Calculated properties

ωB97M-V/SMD//B3LYP-D4 run on first transition state in the aqueous oxidation of the Al-Sb bond of Al(OH)2(H2O)-SbH2 (a cluster model of AlSb) by H2O2, 3 further explicit waters, etchant at 1 mol/L, multistep oxidation; at this point: Al-O forms finished: Al-Sb Wiberg bond order (bond to the leaving group) = 0.88, IAO charge on the central Al atom = 1.23 e, IAO charge on the leaving Sb = -0.07 e, Al-O Wiberg bond order (forming bond) = 0.09